Computed values

r2SCAN+rVV10 predicts that the reaction Ge-O + HCl → Ge-Cl + H-O of one molecule with one Ge-O bond in a-GeO<sub>2</sub> (in the product state after cleavage of one typical Ge–O bond (length 1.74 Å, Ge–O–Ge angle 126°, Ge center bound to 4 O, departing O to 2 Ge)) (remark: a learned potential made the glass; the attacked bond doesn't fully break) has an interatomic distance from the attacked Ge center to the leaving-group O of 2.01 Å, a distance between the attacked Ge and the Cl of the molecule of 2.30 Å, a separation of the migrating hydrogen from the molecule-derived chlorine of 2.39 Å and a r(leaving O···transferred H) of 0.98 Å.